DFT results

## monoclinic Zn$_3$HgBeS$_3$Te$_2$ (Cm, #8)
GGA-PBEsol results
bulk modulus: 63 GPa

## Zr3AgAl3Si2 (P-62m)
PET-OMat-S (machine-learned potential) results
bulk modulus: 120 GPa

## Mg2Zn5O7 (R3m)
GGA-PBEsol results
bulk modulus: 137 GPa

## Ta4NiIr7 (C2/m)
GGA-PBEsol results
bulk modulus: 319 GPa

## tetragonal Cu$_2$Sc$_3$Mg (P4/mmm, #123)
HSE results
bulk modulus: 68 GPa

## rhombohedral AlIn$_7$Sb$_8$ (R3m, #160)
GGA-PBEsol results
bulk modulus: 44 GPa

## trigonal CrWTiC$_3$ (P3m1, #156)
GGA-PBEsol results
bulk modulus: 299 GPa

## orthorhombic Sn$_2$VTiO$_8$ (Immm, #71)
PET-OMat-S+D3(BJ) (machine-learned potential) results
bulk modulus: 202 GPa

## cubic AlMoMnW (F$\bar{4}$3m, #216)
GGA-PBEsol results
bulk modulus: 218 GPa

## tetragonal HgAgFrS$_2$ (I$\bar{4}$m2, #119)
GGA-PBEsol results
bulk modulus: 31 GPa

## Ba4AsBr2Cl3 (No. 44)
GGA-PBEsol results
bulk modulus: 23 GPa

## orthorhombic NiCuPt$_{10}$ (Imm2, #44)
r²SCAN results
remark: doubtful
bulk modulus: 244 GPa

## hexagonal Cd$_4$PdSr (P$\bar{6}$m2, #187)
PET-OMat-S (machine-learned potential) results
bulk modulus: 51 GPa

## tetragonal InCaN (P4/nmm, #129)
GGA-PBEsol results
bulk modulus: 77 GPa

## tetragonal Al$_8$NiZr$_2$ (P4/mmm, #123)
HSE results
bulk modulus: 114 GPa

## ErSc3In2N6 (No. 156)
PET-OMat-S (machine-learned potential) results
bulk modulus: 178 GPa

## rhombohedral AgScSSe (R3m, #160)
PET-MAD-S 1.6 (machine-learned potential) results
bulk modulus: 65 GPa

## monoclinic PbC$_2$Si$_5$ (Cm, #8)
PET-MAD-S 1.6 (machine-learned potential) results
remark: doubtful: it relaxed to a cell whose proportions differ from the given one's by over 8%
bulk modulus: 105 GPa

## orthorhombic CaSr$_5$As$_4$P$_2$ (Amm2, #38)
GGA-PBEsol results
bulk modulus: 46 GPa

## cubic InCa$_3$N (Pm$\bar{3}$m, #221)
LDA results
bulk modulus: 57 GPa

## tetragonal Co$_6$WTa (P4/mmm, #123)
GGA-PBEsol results
bulk modulus: 290 GPa

## MgWF6 (Fm-3m)
PET-MAD-S 1.6 (machine-learned potential) results
bulk modulus: 84 GPa

## trigonal WSi$_5$C$_6$ (P3m1, #156)
GGA-PBEsol results
bulk modulus: 228 GPa

## trigonal ZnCoSr$_2$O$_2$Se$_2$ (P3m1, #156)
GGA-PBEsol results
remark: not the ground state
bulk modulus: 61 GPa

## tetragonal InAg$_2$Au (I4/mmm, #139)
PET-OMAD-S (machine-learned potential) results
bulk modulus: 103 GPa

## monoclinic Ag$_2$La$_2$O$_5$ (C2/m, #12)
GGA-PBEsol results
bulk modulus: 111 GPa

## hexagonal Ni$_3$W (P6$_3$/mmc, #194)
SevenNet-l3i5 (machine-learned potential) results
bulk modulus: 248 GPa

## tetragonal CaBa$_4$Te$_5$ (I4/mmm, #139)
PET-OMat-S (machine-learned potential) results
bulk modulus: 29 GPa

## tetragonal Cu$_2$RhAu (P4/mmm, #123)
GGA-PBEsol results
bulk modulus: 195 GPa

## tetragonal ZnCu$_6$Pt (P4/mmm, #123)
MACE-MPA-0 (machine-learned potential) results
bulk modulus: 139 GPa

## tetragonal SnAl$_2$ZnP$_4$ (I$\bar{4}$2m, #121)
PET-OMAD-S (machine-learned potential) results
bulk modulus: 77 GPa

## orthorhombic Ti$_2$HfO (Cmmm, #65)
MACE-MPA-0 (machine-learned potential) results
bulk modulus: 175 GPa